DFT results

Pd<sub>Sb</sub> in BiSbTe<sub>3</sub> [P2/m] (ordered phase of the alloy) was studied in r2SCAN+rVV10, where its Bader charge of the Pd atom in charge state 0 equals -0.01 e, its Bader charge of the Pd atom in charge state -1 equals -0.06 e and its Bader charge of the Pd atom in charge state -3 equals -0.28 e.